Computed values

NiPd3 (#194) by DFT-r2SCAN => bulk modulus B 176 GPa
Al3VO7 (C2) by DFT-r2SCAN => bulk modulus B 165 GPa
BiLaO4 (#14) by DFT-r2SCAN => bulk modulus B 136 GPa
BC5Sr2 (#5) by r²SCAN+rVV10 => bulk modulus B 70 GPa